Simulation summary

SnY4SiS2 [I-4m2, No. 119] by GGA-PBEsol → longitudinal sound velocity v_l (polycrystalline) 5.257 km/s, aggregate shear-wave velocity V_S 3.027 km/s, Debye temperature (elastic) 349.2 K
OsYRa2O6 [Fm-3m, No. 225], Cs_Ra, 1 in every 8 substituted by GGA-PBEsol (remark: not the ground state) → substitution energy E_sub 2.59 eV
AlGa3P2Sb2 [R3m, No. 160] by GGA-PBEsol (remark: without LO-TO splitting) → top zone-centre optical mode 422 cm⁻¹
PtTeSeS3 [P-1, No. 2] by LDA (remark: doubtful: it includes the strain energy of another functional's geometry) → E_f -0.21 eV/atom
Sn4PdPtCa2 [Amm2, No. 38], V_Pd⁰, calculated in a cell of 32 atoms by HISS → DOS near E_F (about ±0.4 eV) 0.283 states/eV per atom
AuSc2Mg [P4/mmm, No. 123], Ag_Mg, 1 in every 8 substituted by r²SCAN → substitution energy E_sub -0.38 eV
Rb3KGe2I8 [Amm2, No. 38] by GW (G0W0@r2SCAN) → computed bandgap energy 1.69 eV
Al3Ga3As4Sb2 [P3m1, No. 156] by HSE12 → computed largest eigenvalue gap in the neighborhood of the Fermi level 0.797 eV, computed ε(lowest unoccupied) − ε(highest occupied) 0.797 eV
LaCN2F [Cmcm], (100) surface, 3.8 Å film by optPBE-vdW (remark: doubtful: it includes the strain energy of another functional's geometry) → surface formation energy 0.55 J m-2
UPt3 [P63/mmc], (0001) surface, 5.0 Å film by GGA-PBEsol → surface formation energy 1.56 J m-2
Sr2Li4AsPH2 [Amm2, No. 38] by PET-OMAD-S (machine-learned potential) → aggregate shear-wave velocity V_S 3.135 km/s, Debye temperature (elastic) 405.0 K
NbGdO4 [P2/c, No. 13] by HSE → magnetic moment per atom 1.17 Bohr magnetons per atom